[LDA+SOC] Ti6PtIn (Pm-3): density of states within about 0.2 eV of the Fermi level = 1.281 states/eV per atom
[GGA-PBEsol] Tl4SbPBi2 (I-4): density of states within about 0.2 eV of the Fermi level = 0.176 states/eV per atom
[DFT-LDA] WMoIrCo (Pmmm), -1.2% biaxial strain parallel to (001): density of states within about 0.2 eV of the Fermi level = 0.606 states/eV per atom, mean Fermi velocity = 5.567 10⁵ m/s
[GGA-PBEsol] Ru3PtAl4 (Pmmm), cell parameters taken from Ru3NiAl4: density of states within about 0.2 eV of the Fermi level = 0.526 states/eV per atom